Computed values

compound	space group	theory	remark	net magnetization [μ_B/atom]
MnPd5As	P4/mmm	r²SCAN	-	0.66
BaSb2	P21/m, #11	r2SCAN+rVV10	-	0.00
K2NaMg4Ga4NH2O2F24	P1, #1	r²SCAN	-	0.00
Fe2In2Th4AsPO10	P4mm, #99	r²SCAN	-	0.00
Ta4N	C2/m, #12	r²SCAN	-	0.00
Li4HgS3	C2/m	HSEsol	-	0.00
LaYMgO4	P4122, #91	r²SCAN	-	0.00
InTiO	P-6m2	r²SCAN	-	0.00
CsRb3Cr3VCl12	R-3	r2SCAN+rVV10	-	0.45
Si3S4	I-4m2	r2SCAN+rVV10	-	0.00
In5Sb6	P-3m1, #164	r2SCAN+rVV10	-	0.00
MgBeSi2	P42/nmc, #137	r²SCAN	-	0.00
Co7B	Im-3m, #229	r²SCAN	-	1.63
AgAuO·H2O	P1, #1	r2SCAN+rVV10	-	0.00
ZnB4Sb3	P2, #3	r2SCAN+rVV10	-	0.00
LuSbO4	P2/c, #13	r²SCAN	-	0.00
Ca4HfSi4O14·5H2O	P1, #1	r2SCANh	-	0.00
CsTl2Fe3O6	P21	r2SCAN+rVV10	-	0.00
CoGaSn2Sb3	Cm	r2SCAN+rVV10	-	0.00
beta-CoSn3	-	r²SCAN	-	0.00
MoNi2P3	P-6m2, #187	r2SCAN+rVV10	-	0.00
MnAu6Zn	Cmcm, #63	r²SCAN	-	0.00
Fe2NiSb2	P-6m2	r²SCAN	-	0.00
CuIrO2	P63/mmc, #194	r²SCAN	-	0.00
MgAu	P42/mmc, #131	r²SCAN	-	0.00
CdSnSb2	I-42d, #122	r2SCAN+rVV10	-	0.00
Ti4MnIn2Ga	Pmmm, #47	r²SCAN	-	0.00
NbMn3C	P4/nmm, #129	r²SCAN	the magnetic order is undecided	0.00
FePb2Sb	P4/nmm, #129	r2SCAN+rVV10	the magnetic order is undecided	0.70
NiIrO4	P-421m, #113	r2SCAN+U	-	0.17
W4CrFePtCu	P-1	r²SCAN	the magnetic order is undecided	0.00
Co2Ga3	P-4c2	r²SCAN	-	0.00